{"compound": "TiSi2O6 glass", "system": "one H2O molecule, at one cell's bottleneck, in a ring of 1 Ti, 5 Si and 6 O atoms, centred 1.7 Å from the nearest atom of the undisturbed glass, closest contact H to O 1.68 Å", "method": "rev-vdW-DF2 on r²SCAN+rVV10 geometries", "remark": "not checked against measurements; a learned potential made the glass", "barrier to permeation (highest point of the easiest path through the glass, relative to the free gas) [eV]": 0.37, "barrier to diffusion (highest point of the easiest path through the glass, relative to the lowest site) [eV]": 1.19}